Zr3Pt4Si4 (space group C2/m) | SOGGA | D(E) averaged from about 0.4 eV below to about 0.4 eV above EF 0.347 states/eV per atom
Ti5VGa6 (space group Immm), Vac(Ga)⁰ (next to 4 Ga, 6 Ti and 2 V), cell size N_atoms = 36 | optPBE-vdW | D(E) averaged from about 0.4 eV below to about 0.4 eV above EF 0.752 states/eV per atom